| formula | symmetry | functional | magnetic moment [μB per atom] |
|---|---|---|---|
| Co3V4O6F6 | C2 | DFT (r2SCAN) | 0.16 |